crystal, symmetry, system, functional, remark, surface energy [J m⁻²], lab value
C2Si (11-20), P3m1, d_slab = 4.4 Å, LDA, doubtful: it includes the strain energy of another functional's geometry, 2.37, -
hcp Au (0001), P6_3/mmc, d_slab = 17.1 Å, revPBE+D3(BJ), doubtful, 1.68, Au (Fm-3m): mean surface energy = 1.35 J/m² (solid-vapor)
TiSi, Cmmm, "(010) surface, 10.3 Å film", r2SCAN, doubtful: it includes the strain energy of another functional's geometry, 1.16, -
Hf, Fm-3m, "(110) surface, 14.0 Å film", PBEsol, -, 1.94, -
SnGe2N4, P21/m, "(010) surface, 4.8 Å film", PBEsol, -, 1.93, -
TiGeO4 (010), Cmmm, d_slab = 16.3 Å, r2SCAN, doubtful: it includes the strain energy of another functional's geometry, 1.18, -
NiTeSe, P3m1, "(11-20) surface, 3.7 Å film", MACE-MPA-0 (machine-learned potential), -, 0.38, -
CuPt-ordered In2AsSb (11-20), -, d_slab = 4.5 Å, r2SCAN, doubtful: it includes the strain energy of another functional's geometry, 0.39, -
InGa2N3, Cmc21, "(110) surface, 9.9 Å film", PW91, doubtful: it includes the strain energy of another functional's geometry, 1.68, -
SiCO4 (110), C222_1, d_slab = 4.4 Å, PBE+D3(BJ), doubtful: it includes the strain energy of another functional's geometry, 0.64, -
CdAs2O6 (11-20), P-31m, d_slab = 4.9 Å, PBE, doubtful: it includes the strain energy of another functional's geometry, 0.65, -
InGaN2 (100), Pmn2_1, d_slab = 8.5 Å, PET-OMat-S+D3(BJ) (machine-learned potential), -, 1.61, -